Zr6P2N (C2/m) / r2SCAN meta-GGA / elastic constant (C44): 101 GPa / elastic constant (C55): 81.6 GPa / elastic constant (C66): 99.0 GPa / elastic constant (C15): 4.9 GPa / elastic constant (C25): -1.3 GPa / elastic constant (C35): -5.1 GPa
CaCd2NpO6 (R3) / r2SCAN+U / energy above hull: 34 meV/atom / density: 7.02 g/cm³
Eu2Mg(BO3)2 (C2/m) / r2SCAN meta-GGA / other spins edge below the valence band top: 4.40 eV / other spins edge above the conduction band bottom: 0.68 eV
ordered K0.5Li0.5F (P4/nmm) / r2SCAN meta-GGA / electron mass (in the ab plane): 0.59 m_e / electron mass (along c): 0.71 m_e